When TaNBr in P3m1 is calculated with PBEsol, the mean density of states in a window of roughly ±0.4 eV centred on EF is 0.422 states/eV per atom. We ran PBE on Pt4Ni4GeSi7 in Pm (-1.2% biaxial strain in the (001) plane) and found that its mean density of states in a window of roughly ±0.4 eV centred on EF is 0.317 states/eV per atom, its strain energy Es is 4.015 meV/atom and its direction-averaged in-plane stress σip (positive for tension) is -3.794 GPa. When Hf3Mo3C2N4 in P-3m1 is calculated with vdW-DF-C09, the mean density of states in a window of roughly ±0.4 eV centred on EF is 0.447 states/eV per atom. When gallium vanadium carbide (GaVC2) in P3m1 (+1% biaxial strain in the (0001) plane) is calculated with PBEsol (remark: doubtful: the average over energy may be far from the value at the Fermi level itself, and can even change the other way), the mean density of states in a window of roughly ±0.4 eV centred on EF is 0.368 states/eV per atom. We ran rev-vdW-DF2 on tin tungsten molybdenum selenide (Sn2WMoSe8) in Imm2 (+2.4% uniaxial strain along [001], other dimensions held) and found that its mean density of states in a window of roughly ±0.4 eV centred on EF is 0.304 states/eV per atom, its strain energy Es is 4.183 meV/atom and its uniaxial stress (+ tensile, − compressive) is 2.551 GPa. When ZrWN2 in P-6 (-1% biaxial strain in the (0001) plane) is calculated with PBE, the mean density of states in a window of roughly ±0.4 eV centred on EF is 0.163 states/eV per atom, the strain energy Es is 4.535 meV/atom and the direction-averaged in-plane stress σip (positive for tension) is -5.957 GPa. When V2Al5 intermetallic in P4/mbm (-0.5% biaxial strain in the (001) plane) is calculated with LAK, the mean density of states in a window of roughly ±0.4 eV centred on EF is 0.498 states/eV per atom. We ran PBE on Mn5Si3-type pentatantalum trisilicide and found that its mean density of states in a window of roughly ±0.4 eV centred on EF is 0.630 states/eV per atom. When MnFeRh2 in P4/mmm is calculated with optB86b-vdW, the mean density of states in a window of roughly ±0.4 eV centred on EF is 0.960 states/eV per atom and the highest spin magnetic moment among all atomic sites is 3.258 μB. We ran PBEsol on vanadium zinc carbide (V4ZnC3) in P63/mmc and found that its mean density of states in a window of roughly ±0.4 eV centred on EF is 0.496 states/eV per atom. When NbMoS3Se in P3m1 is calculated with optB88-vdW, the mean density of states in a window of roughly ±0.4 eV centred on EF is 0.369 states/eV per atom. When Be2Mn intermetallic in P63/mmc (+0.8% biaxial strain in the (0001) plane) is calculated with PBE, the mean density of states in a window of roughly ±0.4 eV centred on EF is 0.677 states/eV per atom, the strain energy Es is 1.419 meV/atom and the direction-averaged in-plane stress σip (positive for tension) is 3.514 GPa.